Simulation summary

Q: What does r2SCAN molecular dynamics give for the recoil ejection of SiF2 from the surface of OH-bearing amorphous SiO2 in reconstructed form, with HF added at 2.8 per nm² (20.83 eV recoil of SiF2 as a whole along the outward surface normal, 2 Si-O bonds to the surface, Si 3.09 Å below the highest atom, 1.45 nm² cell, 0 K, single trajectory, departing fragment = kicked atoms plus any ligands still attached, minus any atoms that broke away) (remark: a learned potential made the glass)?
A: The peak restoring force F_max on the ejecting fragment is 8.56 eV/Å and the upward displacement of the departing fragment at the peak retarding force is 1.16 Å.